Calculated properties

We ran r²SCAN on an In–Ga defect pair (In_Ga–Ga_i) in wurtzite gallium nitride (defect charge of +1) (remark: such values missed their lab check) and found that its N 1s E_B(defective) − E_B(pristine) in the initial-state picture for an atom 3.5 Å from the defect centre is 0.28 eV and its N 1s E_B(defective) − E_B(pristine) in the initial-state picture for an atom 4.6 Å from the defect centre is -0.04 eV.

When a B–Si defect pair (B_N–Si_B) in hexagonal boron nitride (defect charge -1, lattice constants taken from experiment) is calculated with r²SCAN (remark: such values missed their lab check), the initial-state N 1s core-level binding-energy shift relative to the perfect crystal, averaged over 2 atoms 2.4 Å from the defect center is -1.01 eV, the initial-state N 1s core-level binding-energy shift relative to the perfect crystal, averaged over 2 atoms 2.6 Å from the defect center is -1.12 eV and the initial-state N 1s core-level binding-energy shift relative to the perfect crystal, averaged over 2 atoms 2.9 Å from the defect center is -1.32 eV.